## Hg8 S2 Se3 Te3 [Pm, no. 6]
Stillinger-Weber (force field) results
remark: without LO-TO splitting
ω_max(Γ): 329 cm^-1

## ScTaO4 (scandium orthotantalate) [Cmmm, no. 65]
MACE-MPA-0+D3(BJ) (machine-learned potential) results
E_form: -3.37 eV atom⁻¹

## Cr2 Ge1 S6 Si1 [R3, no. 146]
rVV10 results
remark: not the ground state; doubtful
CBM effective mass: 2.30 m₀

## WRuIrCo intermetallic [Pmmm, no. 47]
PBEsol results
remark: without LO-TO splitting
ω_max(Γ): 219 cm^-1

## ordered Ga0.5Al0.5Sb [P3m1, no. 156], (11-20) plane strained biaxially by +2%, remaining dimensions unchanged
PBEsol results
lowest Γ-point phonon frequency excluding acoustic modes (imaginary reported as negative): 44.73 cm^-1

## AsSbSTe2 [R3m]
r2SCAN results
hole effective mass m_h* harmonically averaged over directions: 0.228 m₀

## In2AlSb3 [P3m1]
r2SCAN results
bulk modulus K: 47 GPa

## CdHfO3 (cadmium hafnate) [C2/m, no. 12]
MACE-MPA-0 (machine-learned potential) results
E_form: -2.63 eV atom⁻¹

## lead hafnium titanium oxide (Pb3HfTi2O9) [Cmmm, no. 65]
r2SCAN results
remark: doubtful
CBM effective mass: 0.79 m₀

## Eu4RuRh6Si6 [Im-3m]
PBE+U results
total magnetic moment per atom: 1.61 Bohr magnetons per atom

## manganese cobalt boride (MnCoB2) [Pmn2_1, no. 31], under uniaxial strain of -2.4% in the [001] direction
PBE results
mean atomic volume: 8.0 Å³/atom

## α-quartz silicon(IV) oxide [P3_221, no. 154]
TPSS results
remark: doubtful: it includes the strain energy of another functional's geometry
total energy with respect to the I4/mmm structure: 14.08 meV/atom

## sodium manganese oxide (Na5Mn7O16) [P2/m, no. 10]
PBE+U results
total magnetic moment per atom: 0.79 Bohr magnetons per atom

## chalcopyrite CuGaSe2 [I-42d], +1.5% biaxial strain in the (001) plane
PBE results
relative change in the (001) interplanar spacing: -1.702 %

## SnSiS2Se2, sheet, +6% biaxial strain in its plane
PBEsol results
remark: doubtful
ionisation energy: 6.52 eV

## ScGa2AlO6 [R-3], R-3 order with 0% unlike pairs
SevenNet-0 (machine-learned potential) results
E_form: -2.55 eV atom⁻¹